Computed values

Q: What does PBEsol give for Mn6Fe2Co (Immm)?
A: The net magnetic moment is 1.33 μB per atom.

Task: estimate the HSEsol result for orthorhombic Cr7 Ge2 Mn1 Si2 W4 (Fmm2).
Answer: net magnetic moment 0.77 μB per atom